First-principles data

With HSE06, we obtain for GaGe2Si4As (R3m) (temperature: 300) a lattice thermal cond. κ_latt ∥ c (T = 300 K, HSE06, Boltzmann eq.) of 36.12 W/m-K. With HSE06, we obtain for corundum-type Mg4Ta2O9 (P-3c1) (temperature: 300) a lattice thermal cond. κ_latt ∥ c (T = 300 K, HSE06, Boltzmann eq.) of 8.01 W/m-K.